DFT results

formula & symmetry & case & method & result \\
\hline
Y3Ir2CuAl3 & P-62m & - & r2SCAN+rVV10 & cell volume per atom 19 Å³/atom \\
Sr2Pt3Sn & R-3m & on the lattice of Sr2Rh3Sn & vdW-DF2 & DOS within ~0.2 eV of EF 0.493 states/eV per atom \\
P3W2 & P-6m2, no. 187 & - & HSE06 hybrid DFT & DOS within ~0.2 eV of EF 0.178 states/eV per atom \\
In3MgO & Pm-3m, no. 221 & - & MACE-MPA-0 (machine-learned potential) & modulus of rigidity (Hill average) 10.69 GPa; Young's modulus (Voigt–Reuss–Hill average) 27.72 GPa; elastic constant C11 61.02 GPa; elastic constant C12 3.58 GPa; elastic constant C44 4.70 GPa; Poisson's ratio (Voigt–Reuss–Hill average) 0.297 \\